{"formula": "Sn3W4S11", "sg": "P-3, #147", "xc": "r2SCAN+rVV10", "calculated energy gap [eV]": 0.8}
{"formula": "BaLu2O4", "sg": "Cmcm", "xc": "HSE", "calculated energy gap [eV]": 4.4}